{"formula": "Zn2Ge2AsP3", "sg": "C2", "case": "1.5 GPa", "xc": "DFT (r2SCAN)", "average volume per atom [Å^3/atom]": 20.1}